Simulation summary

1. Ge4Se3S [P-1], Bi on S's site, an ordered alloy: r2SCAN+rVV10 unpaired electrons (charge +1) 0.0, unpaired electrons (charge 0) 1, unpaired electrons (charge -1) 0.0, local moment on the Bi atom (charge 0, in its PAW sphere) 0.25 μB
2. cubic AlP, Pt-on-Al substitution (Pt<sub>Al</sub>): r²SCAN (remark: the spin is unsure) unpaired electrons (charge +2) 1, unpaired electrons (charge -2) 1, local moment on the Pt atom (charge +2, in its PAW sphere) 0.27 μB, local moment on the Pt atom (charge -2, in its PAW sphere) 0.34 μB